First-principles data

Calculations on a polar o-phase (Pca21) Hf$_{0.5}$Zr$_{0.5}$O$_2$ (011) film with 8 layers of metal ions and vacuum on both sides (polar axis c, Hf and Zr in alternate planes, at -3% biaxial strain, bare, faces named by its polarization as cut) with r2SCAN+rVV10 (remark: not checked against measurements; the film left that phase as it relaxed, and what it became depends on the search; the k-mesh can miss a band edge) yield an ionization energy I at the face with positive polarization charge of 5.93 eV, an IP on the negative side of the polarization of 5.93 eV, an electron affinity (positive polarization face) of 2.02 eV, an EA of the negatively polarized surface of 2.02 eV and a theoretical band gap (counting any surface states) of 3.91 eV.
With one-shot HSE06 on r2SCAN+rVV10 orbitals and geometries, we obtain for an antipolar o-ZrO$_2$ (100) film (Pbca, freestanding, 6 cation layers thick) (indexed in a 10.1 × 5.3 × 5.1 Å basis, double-sided H$_2$O adsorption, 2 per side per 27 Å² cell) (remark: not checked against measurements; sensitive to the arrangement of H; the k-mesh can miss a band edge) a mean IE of the two faces of 8.12 eV, a mean electron affinity of the two faces of 2.38 eV and a theoretical band gap (counting any surface states) of 5.74 eV.
With r2SCAN+rVV10, we obtain for an antipolar o-HfO$_2$ (100) film (Pbca, freestanding, 6 cation layers thick) (indexed in a 10.0 × 5.2 × 5.0 Å basis, double-sided NH$_3$ adsorption, 2 per side per 26 Å² cell) (remark: the same calculation in HSE06 missed its lab check; sensitive to the arrangement of H; the k-mesh can miss a band edge) an IE from the bulk valence band edge (two-face mean) of 5.40 eV.